Calculated properties

- LiCrGe₂O₆ pyroxene: r²SCAN+U shifted to the HSE06 gap refractive index at 589 nm at 15° to the c axis 1.85, RI at 589 nm (vibration direction 28° from a) 1.86, index of refraction along b at a wavelength of 589 nm 1.87
- CH₁₄CoN₁₁O₇ (I4₁md, no. 109): HSE06 calculated Eg (direct) 3.60 eV, bandgap calculated with spin–orbit coupling (SOC) 3.60 eV
- Co2ScSbO6 (R3): r²SCAN+U shifted to the HSE06 gap refractive index for 589 nm light polarised normal to the c axis 2.08, refractive index along the c axis at 589 nm 2.03
- ordered V₃W₁.₅Mo₀.₅ (P2₁/m, no. 11): r2SCAN nearest-neighbour V–Mo distance 2.61 Å, nearest-neighbour V–W distance 2.61 Å, nearest-neighbour spacing d(V–V) 2.63 Å